According to r²SCAN, the Σ3 (110) twist grain boundary in fluorite CoSi2 (remark: not checked against measurements) has a grain boundary formation energy of 0.712 J/m^2 and an interfacial excess volume per unit area of 0.10 Å.